rev-vdW-DF2 gives HCHO* → CH2* + O* on Si/Ti-terminated Ti5Si3(0001) (remark: the program warned about an electronic state) a C-O distance in the transition state (breaking bond) of 1.81 Å, a magnitude of the transition state's imaginary frequency (rigid slab) of 589 cm-1, a net Bader charge on the adsorbate in the transition state of -1.56 e and a zero-point correction to the forward barrier of -0.09 eV.

rev-vdW-DF2 gives the reaction CHCHCCHCO* → CHCHCCHC* + O* on Ir(100) a C-O distance in the transition state (breaking bond) of 2.02 Å, a magnitude of the transition state's imaginary frequency (rigid slab) of 376 cm-1, a net Bader charge on the adsorbate in the transition state of -1.21 e and a zero-point correction to the forward barrier of -0.05 eV.